Simulation summary

| Crystal | Symmetry | Theory | Phonon-limited basal-plane resistivity at 300 K [μΩ·cm] | c-axis ρe-ph at 300 K [μΩ·cm] | Dimensionless electron–phonon coupling λel-ph | Electron mean free path λ (300 K) [nm] |
|---|---|---|---|---|---|---|
| TaMgGe | P4/nmm, #129 | r²SCAN | 15.98 | 208.0 | 0.328 | 9.177 |